First-principles data

r2SCAN on r2SCAN+rVV10 geometries predicts that Sc_Al + Sc_Al defect pair at the 180° domain wall parallel to (21-30) in hexagonal wurtzite AlN (IDB* with kinks 2.5 u.c. apart, migration step = shift of the existing kinks, q = 0, r1 = (0.333, 0.667, 0), r2 = (-0.667, -0.333, 0) (fractional, nonpolar parent cell), A_wall = 82 Å² per defect) (remark: not checked against measurements) has a ΔE_barrier for the DW to pass the defect, overall, easier direction of 1.128 eV, a largest overall uphill energy for the domain wall to get past the defect, harder of the two directions of 1.143 eV and an Eb of the pristine domain wall (same wall area) of 1.027 eV. LDA on r2SCAN+rVV10 geometries predicts that La in place of Hf paired with a vacancy of O at the 180° domain wall on (110) in polar orthorhombic (Pca21) HfO2 (with the tetragonal pattern reversed and the polar layers in register, charge +1, defect at (0, 0, 0) and (0.25, -0.25, 0.25) of the non-polar parent's cell, 3-fold O site, one defect per 73 Å² of wall, wall moving with oxygen crossing the cation plane) (remark: not checked against measurements; the wall slides freely from some places; depends on the cell's width; uncorrected for its images' field, which can attract the wall) has a ΔE_barrier for the DW to pass the defect, overall, easier direction of 1.319 eV and a largest overall uphill energy for the domain wall to get past the defect, harder of the two directions of 1.319 eV. PBEsol on r2SCAN+rVV10 geometries gives Y_Hf–V_O complex at the 180° (010) domain wall in orthorhombic Pca2_1 Hf0.5Zr0.5O2 (tetragonal displacement pattern kept, polar layers unshifted, cations ordered on alternate (001) planes, +1 charge state, defect at (x, y, z) = (0, 0, 0) and (-0.25, -0.25, 0.25) of the nonpolar parent cell, 3-fold O site, areal defect density 1/(53 Å²) on the wall, which moves with no O leaving its cation tetrahedron) (remark: not checked against measurements; the wall slides freely from some places; only estimated from the clean wall's barrier; uncorrected for its images' field, which can attract the wall) a ΔE_barrier for the DW to pass the defect, overall, easier direction of 1.254 eV and a largest overall uphill energy for the domain wall to get past the defect, harder of the two directions of 1.316 eV. r2SCAN+rVV10 predicts that Y in place of Zr paired with a vacancy of O at the 180° domain wall on (100) in polar orthorhombic (Pca21) ZrO2 (with the tetragonal pattern reversed and the polar layers in register, charge +1, defect at (0, 0, 0) and (-0.25, -0.25, 0.25) of the non-polar parent's cell, 3-fold O site, one defect per 51 Å² of wall, wall moving with oxygen crossing the cation plane) (remark: not checked against measurements; the wall slides freely from some places; uncorrected for its images' field, which can attract the wall) has a ΔE_barrier for the DW to pass the defect, overall, easier direction of 1.168 eV and a largest overall uphill energy for the domain wall to get past the defect, harder of the two directions of 1.236 eV. PBEsol on r2SCAN+rVV10 geometries gives Mg in place of Ti paired with a vacancy of O at the head-to-tail 90° domain wall on (101) in tetragonal PbTiO3 (charge 0, defect at (0.5, 0.5, 0.5) and (0.5, 0.5, 0) of the non-polar parent's cell, one defect per 89 Å² of wall) (remark: not checked against measurements; a lower bound) a ΔE_barrier for the DW to pass the defect, overall, easier direction of 0.349 eV, a largest overall uphill energy for the domain wall to get past the defect, harder of the two directions of 0.462 eV and an Eb of the pristine domain wall (same wall area) of 0.047 eV. HSE06 on r2SCAN+rVV10 geometries gives Si in place of Hf at the 180° domain wall on (110) in polar orthorhombic (Pca21) Hf0.5Zr0.5O2 (with the tetragonal pattern reversed and the polar layers in register, cations ordered in planes that alternate along c, charge 0, defect at (0, 0, 0) of the non-polar parent's cell, one defect per 74 Å² of wall, wall moving with oxygen crossing the cation plane) (remark: not checked against measurements; depends on the cell's width) a ΔE_barrier for the DW to pass the defect, overall, easier direction of 0.926 eV, a largest overall uphill energy for the domain wall to get past the defect, harder of the two directions of 1.164 eV and an Eb of the pristine domain wall (same wall area) of 0.283 eV. LDA on r2SCAN+rVV10 geometries gives Si_Zr at the 180° domain wall on (100) in polar orthorhombic ZrO2 (space group Pca2_1) (with the tetragonal pattern reversed and the polar layers in register, charge 0, defect at (0, 0, 0) of the non-polar parent's cell, one defect per 51 Å² of wall, wall moving with oxygen crossing the cation plane) (remark: not checked against measurements; the defect partly reverses its neighbours; the wall slides freely from some places; a well on the path isn't counted) a ΔE_barrier for the DW to pass the defect, overall, easier direction of 0.698 eV and a largest overall uphill energy for the domain wall to get past the defect, harder of the two directions of 0.724 eV. r2SCAN on r2SCAN+rVV10 geometries predicts that N_O at the 180° domain wall on (010) in polar orthorhombic Hf0.5Zr0.5O2 (space group Pca2_1) (wall: tetragonal pattern retained and polar layers in register, cation order: alternating planes along c, charge: -1, defect position: (0.25, 0.75, 0.25) in nonpolar parent cell, site: O (CN 3), wall area per defect: 53 Å², wall motion: O stays in its cation tetrahedron) (remark: not checked against measurements; the wall slides freely from some places; uncorrected for its images' field, which can attract the wall) has a ΔE_barrier for the DW to pass the defect, overall, easier direction of 0.357 eV and a largest overall uphill energy for the domain wall to get past the defect, harder of the two directions of 0.384 eV.